Simulation summary

Within RPBE, the (211) facet of YMgRhIn3 [Pmma] (remark: on (211), next to Rh) is found to have a DFT-RPBE CH4 dissociation barrier starting from the gas-phase molecule of 1.005 eV and a CH4 dissociation TS energy (RPBE) of 1.00 eV.
The (10-10) surface of CaCu5-type YFe5 [P6/mmm] was studied in RPBE (remark: on the Fe side of (10−10), next to Fe), where its DFT-RPBE CH4 dissociation barrier starting from the gas-phase molecule equals 0.947 eV, its CH4 dissociation TS energy (RPBE) equals 0.95 eV and its RPBE energy of CH4 fragments coadsorbed on neighboring sites equals 0.11 eV.
Within RPBE, the (101) facet of L10 CoPt (remark: on (101), next to Pt) is found to have a DFT-RPBE CH4 dissociation barrier starting from the gas-phase molecule of 1.35 eV and a CH4 dissociation TS energy (RPBE) of 1.35 eV.
Within RPBE, the (100) facet of half-Heusler TiPtGe (remark: on (100), next to Pt) is found to have a DFT-RPBE CH4 dissociation barrier starting from the gas-phase molecule of 1.071 eV, a CH4 dissociation TS energy (RPBE) of 1.07 eV and a RPBE energy of CH4 fragments coadsorbed on neighboring sites of 0.49 eV.